According to r2SCAN molecular dynamics, the recoil ejection of SiH2F from the surface of H-passivated Si(110) (initially one H per top-layer Si) with HF added at a coverage of 3.2 nm⁻² (SiH2F group with 1 Si–Si back-bond and its Si at 0.95 Å below the outermost atom, launched as a whole with 5.3 eV along the outward normal, 1.25 nm² surface cell, T = 0 K, single trajectory) has a net restoring force F acting on the recoiling SiH2F at 148.3 fs of 0.08 eV/Å.